Calculated properties

PBE gives B3 Fe2 Ni1 in No. 63 (-4.5% (001) biaxial strain) a longest distance from B to its first shell of neighbours of 2.182 Å and a strain normal to the (001) plane of 4.911 %.

PBE gives Ba1 O6 Sr1 Ti2 in No. 123 (+1% uniaxial strain parallel to [001]) a lattice constant a of 3.978 Å, a lattice constant c of 8.052 Å, a density of 5.429 g/cm³, a mean distance to the nearest neighbour of 2.151 Å, a shortest distance from Ba to its first shell of neighbours of 2.813 Å and a longest distance from Ba to its first shell of neighbours of 2.880 Å.

PBEsol gives Ge1 Hf1 O8 Si1 Zr1 in No. 119 a hole mass (harmonic mean over directions) of 2.672 m_e.

PBE gives Ge1 Mg2 O6 Ti1 in No. 146 a lattice constant a of 5.063 Å, a lattice constant c of 13.92 Å, a density of 4.274 g/cm³, a mean distance to the nearest neighbour of 1.918 Å, a shortest distance from Ge to its first shell of neighbours of 1.868 Å and a longest distance from Ge to its first shell of neighbours of 2.021 Å.

MACE-MPA-0 (machine-learned potential) predicts that L12 MnPt3 has a longitudinal speed of sound in a polycrystal of 4.548 km/s, a transverse speed of sound in a polycrystal of 2.279 km/s and an elastic Debye temperature of 307.5 K.

PBE predicts that H2 Li1 Rb1 in No. 123 has a formation energy of 0.01 eV/atom.

MACE-MPA-0 (machine-learned potential) gives Ag1 Cu1 Eu2 Sb2 in No. 187 a formation energy of -0.72 eV/atom.

PBE predicts that Ta3NbN4 in C2/c has a density of states within about 0.4 eV of the Fermi level of 0.168 states/eV per atom.

PW91 gives cubic CsPbCl3 in Pm-3m a hole mass (harmonic mean over directions) of 0.224 m_e.

LDA gives LiW3S6 in P-3m1 a density of states within about 0.2 eV of the Fermi level of 0.486 states/eV per atom.

PBEsol predicts that cassiterite (SnO2) has a hole mass (harmonic mean over directions) of 1.435 m_e.

HSE06@PBE gives a two-dimensional structure of Mo1 Te4 W1 an ionization energy of 4.86 eV.

PBE+U predicts that Cs2 F8 Fe1 Mn1 in No. 14 has a formation energy of -2.90 eV/atom.

PET-MAD-S 1.6 (machine-learned potential) gives Na2TiCrO6 in P4/mmm (remark: without LO-TO splitting) a highest zone-center phonon frequency of 743 cm-1.

PBEsol gives O6 Pb2 Sb1 Sc1 in No. 38 a density of 8.353 g/cm³, a mean distance to the nearest neighbour of 2.079 Å, a lattice constant a of 8.092 Å, a lattice constant b of 5.751 Å, a lattice constant c of 5.784 Å and a mean distance from the Sb site to its 4 nearest neighbours of 1.971 Å.

PET-OMAD-S (machine-learned potential) predicts that ScAlBi2 in R-3m has a lowest optical phonon at the zone centre (negative if imaginary) of 73.90 cm⁻¹.